Calculated properties

| Formula | Space group | Method | Remark | Harmonic formation enthalpy at 298 K relative to solid Ir and gaseous I2 at 1 bar [eV atom⁻¹] |
|---|---|---|---|---|
| orthorhombic IrI₃ | Fddd | RPBE//rev-vdW-DF2 | not checked against measurements | -0.097 |